Simulation summary

crystal & system & functional & Wiberg bond index of the Ge–N bond to the leaving group & net atomic charge of the germanium centre from intrinsic atomic orbitals [e] & partial charge on the leaving nitrogen from intrinsic atomic orbital analysis [e] \\
\hline
TS2 for the aqueous HCl cleavage of the Ge-N bond in the GeF₃-NH₂ cluster modelling an oxidized Ge nitride surface & 3 further explicit waters, etchant at 1 mol/L, its parts already together, associative path; at this point: H transfer & ωB97M-V/SMD//B3LYP-D4 & 0.73 & 1.67 & -0.87 \\